Computed values

formula & symmetry & functional & formation enthalpy [eV per atom] \\
\hline
BaLaAgSe2S & Cmcm & r2SCAN+rVV10 & -1.9 \\
Ba2LaMoO6 & P21/c & r2SCAN+U & -3.0 \\